First-principles data

According to HSE06, an interstitial tungsten atom in sapphire (Al2O3) (μ_tot(q = 0) = 0 μB, μ_tot(q = -1) = 1 μB) (remark: a lower electronic state was found; one charge is never the lowest (negative U); from an extrapolated curve; such values missed their lab check) has a Franck–Condon relaxation energy in charge state -1 after a vertical transition from charge state 0 of 2.71 eV.
At the HISS level, the complex formed by carbon-site sulfur and a silicon vacancy in 4H-SiC (at the h site of C and the k site of Si, spin moment 1 μB in charge state -1 and 0 μB in charge state -2) (remark: such values missed their lab check) shows a Franck–Condon relaxation energy in charge state -1 after a vertical transition from charge state -2 of 0.47 eV, a Huang-Rhys parameter for charge state -1, from the relaxed geometry of charge state -2 of 6.3, an effective phonon frequency ħΩ for charge state -1 in the -1/-2 configuration coordinate diagram of 68 meV, a Franck–Condon relaxation energy in charge state -2 after a vertical transition from charge state -1 of 0.47 eV, a Huang-Rhys parameter for charge state -2, from the relaxed geometry of charge state -1 of 6.2 and an effective phonon frequency ħΩ for charge state -2 in the -1/-2 configuration coordinate diagram of 71 meV.